{"compound": "Mo2 Re1 S3 Se3", "system": "free-standing 2D crystal", "method": "PW91", "remark": "doubtful", "workfunction [eV]": 4.06}